First-principles data

SiO₂(101) (α-cristobalite, single SiOH: 4.9 nm⁻²), F atom (in ClF2; bonded to Cl; F-Cl 1.77 Å) of reacted ClF3 (split into ClF2HO (with OH from the slab, with no bond to the surface) and F (on Si)), adsorbed at a surface density of 0.61 × 10¹⁴ per cm² by PBEsol ΔSCF on r²SCAN+rVV10 geometries (remark: not checked against measurements; other products may be lower) → F 1s binding energy shift relative to the average over inequivalent F atoms bonded to Cl in gas-phase ClF₃ -3.31 eV